Calculated properties

amorphous oxide with a metal composition of In:Ga:Zn = 3:1:1, Ga atom (bonded to 5 O; to 4 O without the defect; 3.80 Å from the defect) at an O vacancy (charge +2; the missing O was bonded to 2 In and 1 Zn; nearest metals In at 2.6 Å, In at 2.6 Å, Zn at 2.9 Å, Ga at 3.1 Å and In at 3.5 Å) by HSE06 on r2SCAN geometries (remark: such values missed their lab check; a learned potential made the glass; includes a lasting rearrangement of the glass) => quadrupole interaction constant C_Q of the ⁷¹Ga nucleus 16.7 MHz